DFT results

When the aqueous cleavage of the Si-Ge bond of SiH2-Ge on an edge of a ten-atom cage cut from silicon and capped with H, as on a (100) face, with Si elsewhere (a cluster model of SiGe) by water (alternative associative route rather than the lowest found, in neat water with 3 additional explicit waters) is calculated with PBE0-D3(BJ)/SMD//B3LYP-D4 (remark: this method missed its lab check; rough, as a constrained structure stands in for a saddle; a structure keeps a stray imaginary mode; ωB97M-V's barriers for Ge and SiGe are far above those from measured etch rates), the Gibbs energy barrier at 25 °C (largest rise from the reactants or any minimum reached first) is 111.0 kJ/mol.

We ran optB86b-vdW on r2SCAN geometries on Hf diffusing by the vacancy mechanism in cobalt disilicide in No. 225 (starting from Hf_Co + V_Co, lowest-energy pair with Hf moved to the Si site) (remark: not checked against measurements; a structure wasn't relaxed in its final electronic state; an upper bound; activation energies built on it missed their lab check) and found that its migration barrier (in all three dimensions) is 2.77 eV and its top of the highest hop in which the guest moves (above the lowest guest-vacancy pair) is 1.93 eV.

We ran r2SCAN ΔSCF on r2SCAN+rVV10 geometries on a surface O atom (bonded to Ta; accepting an H bond from N; 0.4 Å below the adsorbate-free surface's top heavy atom) beside reacted SiMe3(NMe2) (turned into C5H16NSi (with H from the slab, with no bond to the surface)) on amorphous Ta2O5 surface at a coverage of 4.7 OH per nm² (areal coverage of 0.79 per square nanometer) (remark: its lab check passed, but had no case like this; one small patch, and a learned potential made the glass; the surface is metastable, as it has a lower form; other products may be lower) and found that its core-level O 1s binding energy (from the vacuum level of the adsorbate-free surface, calibrated to one measured line) is 534.87 eV, its core-level O 1s binding-energy shift (relative to the substrate's own line) is -0.37 eV, its initial-state part of the O 1s shift (relative to the substrate's own line) is -0.46 eV and its final-state (screening) part of the O 1s shift (relative to the substrate's own line) is 0.09 eV.

We ran rev-vdW-DF2 on SiH3SiH2SiH2 adsorbed on the CH2CHCH2-precovered (1.7 nm⁻²), Ni/Si-terminated NiSi(111) surface (supercell area of 1.16 nm²) and found that its net Bader charge on the adsorbate is -0.08 e, its work function change on adsorption is 0.18 eV and its highest harmonic wavenumber of the adsorbate is 2143 cm-1.